Computed values

When C6H4N2O2S in P21/c is calculated with DFT-HSE06, the calculated Eg is 3.58 eV. We ran DFT-HSE06 on Ga2GeO5 in Cmcm and found that its calculated Eg is 4.55 eV. When Cs2U3RuO12 in R-3m is calculated with DFT-r2SCAN, the calculated Eg is 0.49 eV. When ZnMnO2 in I-42d is calculated with DFT-HSE06, the calculated Eg is 2.14 eV. When AcZnPa2N5 in I4/mcm is calculated with DFT-HSE06, the calculated Eg is 1.51 eV. We ran DFT-HSE06 on Li3Ba2USe6 in C2/m and found that its calculated Eg is 2.17 eV. When ordered AgTe0.5SeS0.5 in Cmc21 is calculated with DFT-HSE06, the calculated Eg is 1.95 eV. We ran DFT-HSE06 on Na2YOsO6 in P21/c and found that its calculated Eg is 0.56 eV. When KLiPuCl6 in P-31c is calculated with r2SCAN+rVV10, the calculated Eg is 1.32 eV. When ScNbSnC in P-6m2 is calculated with DFT-r2SCAN, the calculated Eg is 0.00 eV. We ran DFT-HSE06 on RhSi3As2 in P1 and found that its calculated Eg is 0.91 eV. When Sr2OTe in P4/nmm is calculated with DFT-HSE06, the calculated Eg is 2.80 eV. When TaNb12Bi3 in Pmmm is calculated with DFT-r2SCAN, the calculated Eg is 0.00 eV. When ZnCo4Se8 in F-43m is calculated with DFT-HSE06, the calculated Eg is 0.00 eV. We ran DFT-HSE06 on Fe(PO4)F in C2/c and found that its calculated Eg is 0.48 eV. We ran DFT-HSE06 on C7H5Br2NS in P21/c and found that its calculated Eg is 3.82 eV. We ran DFT-HSE06 on Cs6U5O12(AsO4)4 in P-1 and found that its calculated Eg is 4.18 eV. When RbCeMnTe3 in Cmcm is calculated with DFT-HSE06, the calculated Eg is 2.35 eV. We ran DFT-r2SCAN on BaSrAu2P2 in P-3m1 and found that its calculated Eg is 0.00 eV. When GaSe2 in P-1 is calculated with DFT-HSE06, the calculated Eg is 1.51 eV. We ran DFT-HSE06 on C12H15N5O8 in P-1 and found that its calculated Eg is 3.91 eV. When Ba2AlTe4 in P21/m is calculated with DFT-HSE06, the calculated Eg is 0.00 eV. When Ra2BiAmO6 in C2/m is calculated with DFT-r2SCAN, the calculated Eg is 0.93 eV. When W2Mn4Al3C3 in C2/c is calculated with DFT-r2SCAN, the calculated Eg is 0.00 eV.